First-principles data

According to PBEsol, monoclinic AgOF in C2/m, #12 has a ΔHf of -0.53 eV/atom.
At the PBEsol level, Nb substituting for Mo in MoInF6 in R-3 (1 in 4) (remark: doubtful: two programs disagree under PBEsol) shows a ΔE_sub of -1.69 eV.